At the PET-MAD-S 1.6 (machine-learned potential) level, Ag₂CuIn (space group I-4m2) (remark: without LO-TO splitting) shows an ω_max(Γ) of 169 cm⁻¹. At the PET-MAD-S 1.6 (machine-learned potential) level, AlBN2 (space group P-4m2) (+1.5% biaxial strain in the (001) plane) shows a volume of 8.2 A^3/atom. According to PET-MAD-S 1.6 (machine-learned potential), NaAlGa (space group P4/nmm) has a ΔHf of -0.13 eV/atom. At the DFT (PBEsol) level, YScIn₂N₄ (space group P4mm) shows a lowest q = 0 optical phonon frequency ν_opt (minus sign if imaginary) of 91.35 cm⁻¹. At the DFT (PBE) level, HfZr₂N₃ (space group P-3m1) shows a D(E) averaged from about 0.2 eV below to about 0.2 eV above EF of 0.305 states/eV per atom. According to DFT (PBEsol), Al2PN (space group R3m) (remark: without LO-TO splitting) has an ω_max(Γ) of 699 cm⁻¹. According to DFT (PBEsol), zinc-blende germanium carbide (space group F-43m) has a volume of 11.9 A^3/atom. At the r2SCAN meta-GGA level, K4HCl3 (space group Pm-3m) (remark: doubtful: it includes the strain energy of another functional's geometry) shows a mixing energy relative to KCl and KH in the Fm-3m structure of 20.26 meV/atom.